| Formula | Space group | System | Functional | Remark | Result |
|---|---|---|---|---|---|
| scacchite (Cl2Mn) | - | - | LDA (VWN)+U | not the ground state | total magnetic moment per atom 1.67 Bohr magnetons per atom |
| matlockite-type ClFSr | P4/nmm, No. 129 | point defect O(F), 25% O | rSCAN | - | cell spin magnetic moment 1 μB; largest single-site spin moment (m_max) 0.850 μB |